formula; symmetry; method; result
In₃Pb₄; R3̄m; DFT (PBEsol); "ω_ln 5.2 meV; clean-limit London penetration depth 36 nm; ξ_0 (clean limit) 204 nm; spread of SC gap Δ(k) over the FS 30 %; electron–phonon coupling constant times mean square phonon energy 42 meV²"
LaIrP; P2₁3; r2SCAN meta-GGA; "density 9.58 g/cc; cohesive energy of the solid 6.17 eV atom⁻¹; N(E_F) 0.43 per eV per atom"